Simulation summary

1. CaY2ZrO6 (R3), Lu substituting for Y (site 2 of 2), 1 in 8: hybrid DFT (HSE06) theoretical maximum gap around the Fermi energy 6.227 eV, theoretical E$_{LUMO}$ − E$_{HOMO}$ 6.227 eV
2. AgAuK$_{2}$O$_{4}$ (No. 6), Cu$_{Ag}$, sublattice concentration 1/4: DFT (r2SCAN) energy of substitution -1.40 eV
3. Ba4Rh2AuZn (P-6m2), (11-20) surface, 4.5 Å film: DFT (r2SCAN) mean NN distance 2.764 Å, geometric slab thickness excluding atomic radii 3.402 Å, minimum distance between any two atoms 2.488 Å
4. AgAuGe$_{4}$P$_{4}$ (No. 13): hybrid DFT (HSE06) density of states N(E) averaged over approximately E$_{F}$ ± 0.4 eV 0.264 states/eV per atom
5. Bi$_{2}$La$_{3}$Te (No. 71): DFT-PBEsol density of states N(E) averaged over approximately E$_{F}$ ± 0.4 eV 0.416 states/eV per atom
6. Al$_{2}$LaC$_{2}$(10-11) slab (No. 164), 11.0 Å thick: DFT-PBEsol WF 2.50 eV
7. Ru5Ni2Al7 (P4/mmm), Co substituting for Ru (next to 8 Al, 2 Ni and 4 Ru), 10% Co: DFT-PBEsol lattice parameter along the a axis 2.956 Å, c lattice constant 20.30 Å, mean dopant–neighbour distance over the 14 closest atoms 2.681 Å, change in average atomic volume -1.082 %
8. NbSnS3Se (Ima2): DFT (r2SCAN) ΔE$_{f}$ -0.76 eV atom⁻¹
9. BiScSr$_{2}$O$_{6}$ (No. 14), Y$_{Sr}$, sublattice concentration 1/8: hybrid DFT (HSE06) theoretical maximum gap around the Fermi energy 2.603 eV, theoretical E$_{LUMO}$ − E$_{HOMO}$ 0.000 eV
10. FeMn$_{3}$BC$_{3}$ (No. 6): r2SCAN+rVV10 magnetization M 1.14 μB per atom
11. Ta$_{3}$C$_{2}$(11-20) slab (No. 166), 7.8 Å thick: DFT (r2SCAN) mean NN distance 2.109 Å, geometric slab thickness excluding atomic radii 6.211 Å, minimum distance between any two atoms 2.050 Å
12. KHBr2 (P63/mmc), (11-20) surface, 12.8 Å film: DFT-PBEsol electron affinity (EA) 1.87 eV
13. Ni$_{14}$FeSi (No. 123), neutral H$_{i}$, relative to the pure elements, supercell of 32 atoms: DFT-PBEsol ΔE$_{f}$ -0.18 eV
14. PtSeTe(010) slab (No. 11), 7.8 Å thick: DFT (r2SCAN) (remark: doubtful: it includes the strain energy of another functional's geometry) surface formation energy 0.89 J/m2
15. PtCo$_{4}$Mn$_{3}$ (No. 115), Ir$_{Co}$ (site 2 of 3), sublattice concentration 1/16: N12 (remark: doubtful: it includes the strain energy of another functional's geometry) energy of substitution -0.06 eV
16. Sr$_{7}$Ba$_{2}$ (No. 164): MACE-MPA-0 (machine-learned potential) bulk elastic modulus 11 GPa